Calculated properties

Sn monomer on bare InAs(110)
functional: rev-vdW-DF2
remark: the same calculation in r2SCAN+rVV10 missed its lab check on barriers; the adatom is metastable, as it's lower once it enters or rearranges the surface
hopping diffusion barrier in the easiest direction: 0.392 eV
hopping diffusion barrier in the second easiest direction: 0.876 eV

ordered Hf0.5Zr0.5O2 (Pc, No. 7), N at the O position adjacent to La at the Zr position, polar orthorhombic phase, Hf and Zr in alternate (001) planes, charge 0, on the O site with 2 Zr at 2.04 to 2.16 Å and 1 Hf at 2.13 Å
functional: r2SCAN meta-GGA
Bader charge of O (mean over 2 atoms 2.9 Å from the defect's centre): -1.33 e
Bader charge of O (mean over 2 atoms 3.1 Å from the defect's centre): -1.33 e
Bader charge of O (mean over 2 atoms 3.4 Å from the defect's centre): -1.34 e
Bader charge of O (one atom 3.7 Å from the defect's centre): -1.33 e
Bader charge of Zr (one atom 3.7 Å from the defect's centre): 2.66 e
Bader charge of O (one atom 4.5 Å from the defect's centre): -1.35 e

α-cristobalite SiO2(101) with 4.9 single silanols per nm², reaction Ta-O-H* + GaMe3 → Ta-O-GaMe2* + CH4 (next cycle's ligand exchange; following O-H* + TaCl5 → O-TaCl4* + HCl and then O-TaCl4* + H2O → O-TaCl3(OH)* + HCl and then O-TaCl3(OH)* + H2O → O-TaCl2(OH)2* + HCl and then O-TaCl2(OH)2* + H2O → O-TaCl(OH)3* + HCl and then O-TaCl(OH)3* + H2O → O-Ta(OH)4* + HCl; the grafted Ta is bonded to one O and one OH of the surface), 1.63 nm² cell
functional: HSE06-D3(BJ)//r2SCAN+rVV10
calculated gap of the thin slab with its surface states (before the step): 6.97 eV
highest occupied level of the slab (before the step, relative to vacuum): -8.42 eV
lowest unoccupied level of the slab (before the step, relative to vacuum): -1.46 eV

uncovered (0001) face of ruthenium, Cl atom (bonded to Nb) of intact adsorbed NbCl5, coverage 0.99 per nm²
functional: RPBE ΔSCF on r2SCAN+rVV10 geometries
remark: not checked against measurements; a charge-transfer final state, so the main line may lie higher
core-level Cl 2p3/2 binding-energy shift (relative to Cl bonded to Nb in gaseous NbCl5, a mean over 5 such atoms, after adding the adsorbate-free surface's work function): -3.34 eV